Compound & Symmetry & Case & Theory & Remark & Volume [Å³/atom] \\
\hline
LaFAt2 & R3m & - & r²SCAN+D3(BJ) & - & 32.9 \\
Ni$_{9}$CoSn$_{2}$ & P4/mmm & - & DFT (r2SCAN) & - & 12.0 \\
Na$_{6}$PNbS$_{8}$ & P$\bar{4}$m2 & - & SevenNet-l3i5 (machine-learned potential) & - & 40.7 \\
MoSn2S4Se2 & C2/m & -1% biaxial strain in the (001) plane & r²SCAN+rVV10 & - & 22.7 \\
CoSc$_{2}$Mg$_{2}$ & I4/mmm & at 4 GPa & LAK & - & 19.6 \\
Mo$_{5}$Ta$_{2}$Ti & I4/mmm & +1.6% [110] uniaxial strain & PET-MAD-S 1.6 (machine-learned potential) & - & 16.4 \\
InPt$_{9}$TiHf & I4/mmm & - & SevenNet-0 (machine-learned potential) & - & 16.2 \\
Al$_{3}$Cu$_{2}$IrZr$_{3}$ & P$\bar{6}$2m & at 12 GPa & MACE-MPA-0 (machine-learned potential) & - & 15.8 \\
In2AlSe4 & I-4 & -1.5% biaxial strain in the (001) plane & DFT (PBEsol) & - & 28.1 \\
CuBa$_{2}$LiSb$_{2}$ & P$\bar{6}$m2 & - & PET-OMat-S (machine-learned potential) & - & 30.8 \\
Ti3Pd2PtIn3 & P-62m & - & HISS & doubtful & 17.8 \\
ordered YSc$_{0.5}$Ga$_{0.5}$N$_{2}$ & Pmm2 & - & PET-OMat-S (machine-learned potential) & - & 12.8 \\
HgBa$_{2}$As$_{2}$ & Cmc2$_{1}$ & (001)-plane biaxial strain: -0.8% & DFT (PBEsol) & - & 31.2 \\
AlAg$_{2}$BaS$_{4}$ & I$\bar{4}$2m & - & hybrid DFT (HSE06) & - & 23.0 \\
AuNi$_{2}$Fe & R$\bar{3}$m & - & PET-OMat-S (machine-learned potential) & - & 13.1 \\
CrAu2 & I4/mmm & +1.2% uniaxial strain along [001] & DFT (PBEsol) & - & 16.2 \\